the reactant complex of the gas-phase reaction Si(OCH3)3(CH2CH2CH3) + Si(O)(OSiH3)3 → Si(OCH2)(OCH3)2(CH2CH2CH3) + Si(OH)(OSiH3)3 (doublet; second reactant: a molecular model of a non-bridging oxygen, which is an Si-O radical; surface modeled: silica) was studied in PW6B95-D3(BJ)//ωB97X-D3(BJ) (remark: not checked against measurements), where its enthalpy relative to the separated reactants at 298 K equals -53.3 kJ mol⁻¹.
NH2 adsorbed on diamond(100)-(2×1) with one H on each dimer atom (molecular adsorption, coverage 0.99 nm⁻²) was studied in ωB97M-V//r²SCAN+rVV10 (remark: not checked against measurements), where its ΔE_ads (negative means binding) equals -0.14 eV.
one Rh atom on free-standing monolayer h-BN with an isolated B vacancy, rim-substituted by 3 O atoms (most stable binding configuration) was studied in r²SCAN+rVV10, where its normal distance to the central plane of the 2D layer equals 1.95 Å, its Bader charge on the Rh atom equals 0.13 e, its m_Hirshfeld(Rh) equals 0.96 Bohr magnetons, its total spin magnetic moment equals 1 Bohr magnetons, its r_min(Rh–N) equals 2.11 Å and its r_min(Rh–B) equals 2.28 Å.
Interstitial H in h-BN [P63/mmc] (at the measured lattice, charge 0, spin 1/2, about C3v symmetry, nucleus: N with 3 B at 1.44 to 1.48 Å, 2.13 Å from the atom with the most spin, mean of 3 alike) was studied in HSE06 (remark: this charge is never the stable one), where its ¹⁴N Fermi contact hyperfine constant equals 13.2 MHz, its ¹⁴N anisotropic hyperfine constant b (A∥ = a + 2b) equals 6.33 MHz, its ¹⁴N quadrupole coupling constant e²qQ/h equals 0.57 MHz, its electric field gradient asymmetry parameter equals 0.68, its Voronoi spin population of the atom equals 0.113 electrons and its atomic s spin population ρs (PAW sphere) equals 0.006 electrons.
Within PBEsol, the (-212) twin boundary in monoclinic HfO2 (remark: from thin grains and few k-points, so it can be tenths of an eV off; the two grains' band edges are offset, which narrows the gap; may depend on the cell's size) is found to have a position of the highest occupied level relative to the bulk valence band edge of 0.05 eV and an E_LUL − E_CBM,bulk of 0.12 eV.
Within PBEsol + Landauer transport, the Σ13(320)[001] symmetric tilt GB in fcc Rh (remark: the same calculation in r2SCAN missed its lab check) is found to have an area-specific resistance of 0.249 fΩ m², a mean reflection coefficient for electrons of 36.7 % and a G/A (Landauer) of 1.474 ×10¹⁵ S/m².
Within HSE06, wurtzite Al0.67Sc0.33N containing 8.33 at.% lanthanum relative to total cations (σ = 0, single SQS configuration, Al28Sc16La4N48) (remark: this method missed its lab check) is found to have a theoretical electronic band gap (counting any defect levels) of 3.8 eV.
Within r²SCAN with half a core hole, an O atom (of a hydroxyl; neighbours In at 2.21 Å (which has 6 O), In at 2.21 Å (5 O), In at 2.21 Å (6 O); H at 0.999 Å; 1.0 Å from the defect) at interstitial H (charge +1; as a hydroxyl; nearest metals Ga at 2.4 Å, In at 2.6 Å, In at 2.6 Å, Zn at 2.7 Å and In at 2.8 Å) in In-Ga-Zn oxide (amorphous, 3:1:2 metal atomic ratio) (remark: such values missed their lab check; a learned potential made the glass) is found to have an O K-edge absorption onset shift relative to the same atom without the defect of 2.20 eV and an O K-edge absorption centroid shift relative to the same atom without the defect of 1.67 eV.